Within r2SCAN, Sc2IrO6 (P312) is found to have a volume of 12 Å³/atom.
MnThTe3 (Cmcm) was studied in r²SCAN+rVV10, where its volume equals 30 Å³/atom.
Within r²SCAN0, elpasolite Cs2KScCl6 (Fm-3m) is found to have a volume of 32 Å³/atom.
Within PBE, TiTaOs2 (P4/mmm) is found to have a volume of 15 Å³/atom.
RbAgTiF6 (P312) was studied in r2SCAN, where its volume equals 19 Å³/atom.
ZrMn3N (P4/mmm) was studied in r²SCAN+rVV10, where its volume equals 14 Å³/atom.
Al3VO6 (C2) was studied in r²SCAN+U, where its volume equals 9 Å³/atom.
Within r2SCAN, PmAu5Zn (P4_2/mmc) is found to have a volume of 19 Å³/atom.